Calculated properties

a Si dangling bond (backed by three O) near the interface of nitrided SiO2 on Si(001), 5.9 Å into the amorphous SiO2 from interface 1 / TASK (remark: one site in one model; one charge is only metastable; the same calculation in HSE06 missed its lab check) / transition level above valence band of Si (+1/0) -0.12 eV / transition level above valence band of Si (0/-1) 1.85 eV
Si vacancy with added 2 H near the interface of Si3N4 on Si(001), 3.8 Å into the Si from interface 1 / HISS (remark: one site in one model; the same calculation in HSE06 missed its lab check) / transition level above valence band of Si (+2/+1) 0.13 eV / transition level above valence band of Si (+1/0) 0.70 eV / transition level above valence band of Si (0/-1) 1.04 eV
interstitial H near the interface of HfO2/SiO2 on Si(110), 2.7 Å into the amorphous SiO2 from interface 3, the second interface of SiO2 with HfO2, bonded to 1 O at charge +1, bonded to 2 Hf at charge -1 / hybrid DFT (HSE06) (remark: one site in one model; its depth differs with its charge; this method missed its lab check) / transition level above valence band of Si (+1/-1) 0.97 eV / transition level below conduction band of Si (+1/-1) 0.16 eV / transition level above valence band of amorphous HfO2 (+1/-1) 3.56 eV / transition level below conduction band of amorphous HfO2 (+1/-1) 2.00 eV / transition level above valence band of amorphous SiO2 (+1/-1) 4.39 eV / transition level below conduction band of amorphous SiO2 (+1/-1) 3.09 eV
V_N defect in the interface region of Si4O5N2 on Si(001), 1.7 Å into the amorphous Si4O5N2 from interface 1, at a site bonded to 3 Si / hybrid DFT (HSE06) (remark: one site in one model; not converged with the cell's size; this method missed its lab check) / transition level above valence band of Si (+1/-1) 0.77 eV / transition level below conduction band of Si (+1/-1) 0.36 eV / transition level above valence band of amorphous Si4O5N2 (+1/-1) 3.21 eV / transition level below conduction band of amorphous Si4O5N2 (+1/-1) 2.79 eV
V_O defect in the interface region of HfO2 on Si(001), 2.6 Å into the amorphous HfO2 from interface 2, the lower (001) face of Si against HfO2, at a site bonded to 3 Hf / TASK (remark: one site in one model; one charge is only metastable; the glass itself may hold the carrier; a lower structure may be missing; the same calculation in HSE06 missed its lab check) / transition level above valence band of Si (+2/+1) 1.09 eV